DFT results

yttrium manganese tin oxide Y$_{2}$MnSnO$_{6}$ (space group R3), substitutional Pb impurity at the Y site (site 2 of 2), 1 in 8 by SOGGA → total magnetic moment per cell 19 Bohr magnetons, highest spin magnetic moment among all atomic sites 4.336 Bohr magnetons
Sc-Zr-Ru-Ga compound ScZrRuGa (space group P4mm) by HSE06 hybrid DFT → DOS near E$_{F}$ (about ±0.2 eV) 0.201 states/eV per atom, average band velocity magnitude at E$_{F}$ 4.225 10⁵ m/s